DFT results

[DFT-r2SCAN] S_Al at the Σ3 (112)[1-10] STGB in CsCl-type RuAl, one solute atom per 0.87 nm² (remark: not checked against measurements; the host has moments that may be an artifact): impurity segregation energy at the most favourable site with respect to a substitutional lattice site in bulk RuAl (negative = exothermic) = -0.25 eV